Calculated properties

We ran DFT (PBEsol) on polar orthorhombic (Pca21) ZrO2 with Ce on 12.5% of the cation sites ((111) film at 0% biaxial strain, one quasi-random Zr28Ce4O64 cell, lowest unconstrained path found for polarization reversal in 32 formula units) (remark: not checked against measurements) and found that its polarisation switching barrier is 18.8 meV per formula unit.

We ran HSE06 hybrid DFT on B on Ga's site next to Mn on Ga's site in wurtzite GaN (space group P63mc) (charge +2, spin 1, about Cs symmetry, nucleus: Mn with 4 N at 1.69 to 1.85 Å, part of the defect and with the most spin) (remark: transition-metal guests' couplings missed their lab check; the orbital term is left out, and may be large) and found that its ⁵⁵Mn A-tensor principal component (smallest in magnitude) is -27.2 MHz, its ⁵⁵Mn A-tensor principal component (middle by magnitude) is -65.0 MHz, its A(⁵⁵Mn) principal value of largest magnitude is -138 MHz and its core-polarisation part of the ⁵⁵Mn Fermi contact term is -265 MHz.

When the band of the bend of OH bonded to Si (mixed with the Si-O stretch of OH bonded to Si; 2 modes per cell) at the reacting site before the step O-H* + Hf(NEtMe)4 → O-Hf(NEtMe)3* + HNEtMe on Si(100)-(2×1) with 0.5 ML OH and 0.5 ML H (one of each on every dimer, OH all on one side of the row) (supercell cross-section 1.2 nm²) is calculated with rev-vdW-DF2, the intensity-weighted band centre (harmonic) is 889 1/cm.

We ran RPBE//r2SCAN+rVV10 on the reaction SiCl4(g) → SiCl3* + Cl* (dissociative adsorption; the two halves go to neighbouring atoms of two dimers in one row) at whichever two nearby dimer atoms give the lowest path (bare Ge and bare Ge) on 2×1-reconstructed clean Ge(001) (periodic surface cell, 2.56 nm²) (remark: r2SCAN+rVV10 missed its lab check on barriers; a lower path may exist) and found that its activation barrier from the adsorbed state is 0.61 eV, its relative energy of the transition state (zero = separated reactants) is 0.89 eV, its reverse barrier is 1.47 eV and its overall barrier height, largest energy difference between any state and a later, higher one is 0.89 eV.

We ran DD-PBE0 on HSE06 geometries on Si_Al-Si_Al in theta-Al2O3 (charge -1, spin 1/2, on the Al site with 4 O at a mean 1.77 Å and the Al site with 6 O at a mean 1.93 Å, about Cs symmetry, nucleus: Si with 3 O at 1.67 to 1.70 Å and 1 Si at 2.23 Å, part of the defect and with the most spin) (remark: this charge is never the stable one) and found that its Voronoi spin population of the atom is 0.230 electrons.

We ran LAK on r2SCAN geometries on an O atom (bonded to 1 In, 1 Ga and 2 Zn; 3.97 Å from the defect) at an O vacancy holding one H (charge -1; as H on metal; the missing O was bonded to 2 In, 1 Ga and 1 Zn; nearest metals Zn at 2.0 Å, Ga at 2.1 Å, In at 2.3 Å, In at 2.5 Å and In at 3.2 Å) in amorphous In-Ga-Zn-O (In:Ga:Zn = 3:1:1) (remark: such values missed their lab check; a learned potential made the glass; it may ionize in a larger cell; metals trap two of the electrons, and in HSE06 such forms are almost never as stable as charge +1) and found that its electric quadrupole coupling constant C_Q of the O-17 nucleus is 2.64 MHz.

We ran PBE0-D3(BJ)//ωB97X-D3(BJ) on the reactant complex of the gas-phase ligand exchange SiH3N(CH3)2 + Ga(CH3)3 → SiH2(CH3)(N(CH3)2) + GaH(CH3)2 (total electron spin 0) (remark: not checked against measurements) and found that its H(298 K) − ΣH(free reactants, 298 K) is -64.0 kJ mol⁻¹.

We ran PBEsol on HSE06 geometries on B on Ga's site next to a vacancy of Ga in zinc-blende GaAs (space group F-43m) (charge -2, spin 1/2, about Cs symmetry, nucleus: As with 1 B at 2.16 Å and 3 Ga at 2.49 Å, 3.48 Å from the atom with the most spin) (remark: the isotropic part lacks core polarization; in a test radical the isotropic part was over 25% off the all-electron value) and found that its ⁷⁵As isotropic hfcc is 56.5 MHz and its b(⁷⁵As) (anisotropic hf term, A∥ = a + 2b) is 12.2 MHz.

When the reaction YI2* + F* + SiI4(g) → YI3* + SiFI3(g) at a top Y atom (originally bonded to 3 O and 3 F) on fluorinated bixbyite Y2O3(111), with 3.1 F per nm² (1.94 nm² cell) is calculated with r2SCAN+rVV10 (remark: not checked against measurements; a state may be metastable), the ligand uptake energy (negative = exothermic) is -0.20 eV.

When N_O-In_Sn in rutile O2Sn (space group P4_2/mnm) (charge +4, C1 symmetry, local vibrational mode: the 3rd highest of 4) is calculated with HSE06 at r2SCAN's lattice (remark: its lab check passed, but had no case like this; may lie within the host's longitudinal optical band), the harmonic wavenumber ν̃ is 840 1/cm.

We ran r2SCAN-D4//ωB97X-D3(BJ) on the gas-phase dissociative electron attachment e⁻ + Co(CO)2(NO)(SMe2) → Co(CO)2(NO)⁻ + Me2S (remark: not checked against measurements) and found that its thermodynamic threshold (T = 0 K) is -0.65 eV.

When the reaction HfH(cyclo[CCHCHCHCH])Cp(NH)Cl* → Hf(cyclo[CCHCHCHCH])Cp(NH)Cl* + H* on Hf/N-terminated HfN(100) is calculated with optB88-vdW//rev-vdW-DF2 (remark: the same calculation in rev-vdW-DF2 missed its lab check; the saddle has no imaginary mode on a rigid slab), the activation energy (E_a) relative to the adsorbed reactant state is 0.96 eV.

We ran HSE06 hybrid DFT on Cu_i-Lu_Hf in m-HfO2 (charge -1, spin 1/2, about C1 symmetry, nucleus: Hf with 7 O at 2.07 to 2.28 Å and 1 Cu at 2.69 Å, 2.69 Å from the atom with the most spin) (remark: this charge is never the stable one) and found that its Voronoi spin population of the atom is 0.100 electrons, its site-projected net spin of s character (PAW sphere) is 0.001 electrons, its net p-electron spin within the atom's projector augmented-wave sphere is 0.002 electrons and its atomic d spin population ρ_d (PAW sphere) is 0.086 electrons.

When Sc_Ta in hexagonal NTa (space group P-6m2) is calculated with RPBE on r2SCAN geometries (remark: not checked against measurements), the heat of solution of scandium (references: bulk Sc and bulk Ta) is -0.12 eV.

When the sublimation Cd2(C7H14NS2)4(s) → Cd2(C7H14NS2)4(g) (C7H14NS2 has SMILES CC(C)N(C(=S)[S-])C(C)C) (molecular crystal, sp. gr. P21/c, Z(primitive) = 2) is calculated with r2SCAN-D4//rev-vdW-DF2 (remark: the same calculation in rev-vdW-DF2 missed its lab check on differences between like compounds), the sublimation energy at 0 K without ZPE is 236.6 kJ mol⁻¹, the molar sublimation enthalpy Δ_subH_m(298 K) is 233.6 kJ mol⁻¹ and the D4 contribution to ΔE_sub (static) is 146.0 kJ mol⁻¹.

When the P6₃mc phase of AlN with 1.39% of its aluminum atoms replaced by tin (6.7×10²⁰ cm⁻³) (periodically doped with neutral impurities, r2SCAN cell parameters from before doping, excluding SOC) is calculated with LAK on r2SCAN geometries (remark: not checked against measurements), the dopant-induced VB edge shift (host-core reference) is -0.002 eV, the band-unfolding weight of the VBM state is 93 %, the Sn contribution to the valence band maximum is 0.9 % and the VB edge exchange splitting (minority spin minus majority spin) is 0.022 eV.

We ran HSE06 ΔSCF on r2SCAN geometries on H_i-Vac_Sc in cubic O3Sc2 (space group Ia-3) (charge 0, on the Sc site with 6 O at 2.08 to 2.16 Å, atom: O with 1 H at 0.98 Å and 3 Sc at 2.15 to 2.24 Å, 1.0 Å from the defect) (remark: such values missed their lab check) and found that its O 1s core-level shift (CLS) referenced to the ideal bulk crystal is 1.53 eV.

When Li_Zn-Ag_Zn in wurtzite OZn (space group P6_3mc) (charge 0, spin 1, about Cs symmetry, nucleus: O with 3 Zn at 2.01 to 2.02 Å and 1 Ag at 2.10 Å, 2.1 Å from the atom with the most spin) is calculated with PBEsol on HSE06 geometries, the isotropic ¹⁷O hyperfine constant A_iso is -11.7 MHz, the A_dip(¹⁷O) (A∥ = A_iso + 2A_dip) is -15.7 MHz, the nuclear quadrupole coupling constant of ¹⁷O is -3.09 MHz and the Voronoi spin population of the atom is 0.245 electrons.

When BHOC(CH3)(CHC(CH3)(O))(a) → BOC(CH3)(CHC(CH3)(O))(a) + H(a) on platinum(111) is calculated with harmonic transition-state theory on RPBE//rev-vdW-DF2 (remark: the saddle has no imaginary mode on a rigid slab), the log10 of the forward rate coefficient in s⁻¹ at 200 °C is 12.3, the log10 of the forward rate coefficient in s⁻¹ at 300 °C is 12.4, the log10 of the forward rate coefficient in s⁻¹ at 400 °C is 12.4 and the log10 of the reverse rate constant in s⁻¹ at 300 °C, per site at unit coverages is 6.4.

When single Pb atom on free-standing monolayer 1H-WSe2 with one Se of the top layer substituted by O is calculated with RPBE on r2SCAN+rVV10 geometries (remark: not checked against measurements; assumes that the spin changes freely), the through-sheet diffusion barrier from above, starting at the landing site is 6.00 eV and the activation energy for passing through the sheet from below, starting from the landing site is 6.05 eV.

We ran HSE06 hybrid DFT on Na_i-C_O in quartz (O2Si) (space group P3_221) (charge 0, spin 1/2, about C1 symmetry, nucleus: O with 2 Si at 1.61 to 1.62 Å, 2.8 Å from the atom with the most spin) and found that its net p-electron spin within the atom's projector augmented-wave sphere is 0.017 electrons.

We ran LAK on r2SCAN geometries on an O atom (bonded to 3 Ga at 1.81 to 1.96 Å) in gallium zinc oxide (amorphous, 2 Ga per 1 Zn) (non-defective cell, melt-quench realization 7) (remark: such values missed their lab check; a learned potential made the glass) and found that its electric quadrupole coupling constant C_Q of the O-17 nucleus is 4.74 MHz.

We ran r2SCAN meta-GGA on a Zn atom (bonded to 4 O; 3.64 Å from the defect) at an O vacancy (charge 0; the missing O was bonded to 1 In, 1 Ga and 1 Zn; nearest metals In at 1.8 Å, Ga at 2.5 Å, Zn at 2.6 Å, Zn at 2.7 Å and In at 3.3 Å) in amorphous In-Ga-Zn oxide (In:Ga:Zn = 3:2:1) (remark: such values missed their lab check; a learned potential made the glass; it may ionize in a larger cell; the sign means little, as η is near 1) and found that its ⁶⁷Zn quadrupole coupling constant (C_Q) is -18.4 MHz and its quadrupole asymmetry parameter η is 1.

When missing oxygen atom in amorphous In-Ga oxide with an In-to-Ga atomic ratio of 1:5 (structure 7, 180 atoms per cell) is calculated with r2SCAN + transition-state theory (remark: a learned potential made the glass; not checked against measurements), the trap-limited defect diffusivity at 100 °C as log10(D in cm²/s), E_F at the CBM, trapping in charge state 0 is -20.3, the trap-limited defect diffusivity at 200 °C as log10(D in cm²/s), E_F at the CBM, trapping in charge state 0 is -16.7 and the trap-limited defect diffusivity at 300 °C as log10(D in cm²/s), E_F at the CBM, trapping in charge state 0 is -14.3.

When an O atom (bonded to C, and to Si of the surface) of intact adsorbed HCOOH on bare β-Si3N4(0001) (coverage 0.67 per nm²) is calculated with HSE06 ΔSCF on r2SCAN+rVV10 geometries (remark: its lab check passed, but had no case like this; the surface is metastable, as it has a lower form; at best metastable, as a reacted form is lower), the O 1s BE (vs. E_vac of the adsorbate-free surface, one-point calibration to experiment) is 537.43 eV.

We ran LAK on r2SCAN geometries on an O atom (bonded to 3 Ga; 3.10 Å from the defect) at an O vacancy (charge 0; the missing O was bonded to 3 Ga; nearest metals Ga at 1.6 Å, Ga at 1.8 Å, Ga at 2.1 Å, Ga at 3.1 Å and Ga at 3.3 Å) in amorphous Ga2O3 (remark: such values missed their lab check; a learned potential made the glass) and found that its electric quadrupole coupling constant C_Q of the O-17 nucleus is 4.04 MHz.

When a Zn atom (bonded to 4 O; 3.10 Å from the defect) at interstitial H (charge -1; as H on metal; nearest metals In at 1.8 Å, In at 2.1 Å, In at 2.4 Å, Zn at 3.0 Å and Zn at 3.1 Å) in indium zinc oxide (amorphous, 2 In per 1 Zn) is calculated with LAK on r2SCAN geometries (remark: such values missed their lab check; a learned potential made the glass; usually not the lowest form at this charge), the ⁶⁷Zn quadrupole coupling constant (C_Q) is 16.9 MHz.

We ran r2SCAN+rVV10 on a shorted capacitor of wurtzite Al0.67Sc0.33N (0001) between Ti-ended TiN(111) electrodes (8 cation planes thick, ordered alloy with zigzag chains of the rarer cation, rock-salt TiN strained to fit the film, single domain, with 1/3 O added for each outermost cation at its top interface, polarized away from the top interface, at the interface that the polarization points away from) (remark: not checked against measurements; the electrode is strained by up to 5.6%; an interface reacted; the film reconstructed here) and found that its distance along the interface normal from the film's last cations to the 1st electrode layer is 2.41 Å, its out-of-plane buckling of the electrode's atomic layer adjacent to the film is 0.08 Å, its net Bader charge on the half of the electrode adjacent to the interface is 11.10 e/nm², its mean Bader charge q_Bader of the film's outermost N is -2.03 e, its mean Bader charge q_Bader of the film's outermost O is -1.51 e and its maximum height of the film's N atoms above its outermost cation plane is 1.09 Å.

We ran optB88-vdW//rev-vdW-DF2 on the elementary step AlH(CH3)2* → AlH(CH3)* + CH3* on Al3Sc(111) (Al/Sc termination) precovered with 5.2 I per nm² (cell cross-section 1.16 nm^2) (remark: the same calculation in rev-vdW-DF2 missed its lab check on clean surfaces' barriers; only an estimate, as no saddle converged) and found that its E_a,rev (from separately adsorbed products) is 0.90 eV and its TS energy vs. gas-phase reactant is -0.33 eV.

We ran LC-ωPBE-D3(BJ)/SMD//B3LYP-D4 on HF2⁻-induced splitting of SiF3-OSi(OH)F2 (SiO2 model cluster) at its Si–O bond under aqueous conditions (3 additional explicit water molecules, 1 M etchant, associative mechanism) (remark: this method missed its lab check) and found that its activation free energy at 25 °C (largest rise from the reactants or any earlier minimum, on or off the pathway) is 30.5 kJ mol⁻¹ and its log₁₀(k_TST/s⁻¹) per bond (25 °C, [etchant] = 1 M) is 7.5.

When Hf_Ga in zinc-blende GaP (charge -1, spin 1, about C3v symmetry, nucleus: Ga with 4 P at 2.35 to 2.36 Å, 7.73 Å from the atom with the most spin, mean of 6 alike) is calculated with r2SCAN on HSE06 geometries (remark: rough, as it's sensitive to the k-mesh; the isotropic part lacks core polarization; in a test radical the isotropic part was over 25% off the all-electron value), the gallium-69 contact hyperfine constant is 10.7 MHz and the axial hyperfine coupling constant b of ⁶⁹Ga (with A∥ = a + 2b) is 0.41 MHz.

We ran optB88-vdW on rev-vdW-DF2 geometries on an ordered monolayer of the carboxylic acid C13H23F3O2 (R-COOH → RCOO* + ½ H2, R = 12,12,12-trifluorododecyl) on bare Rh(111) (4.02 molecules per nm², 1 per cell) (remark: this kind of calculation missed its lab check; such changes were mostly too negative; noisy by about 0.05 eV) and found that its work function change upon coating is -0.17 eV.